compound, symmetry, method, average volume per atom [A^3/atom]
Sr2NiIr2, Immm, r2SCAN, 22
Co5Al8, I-43m, r2SCAN, 13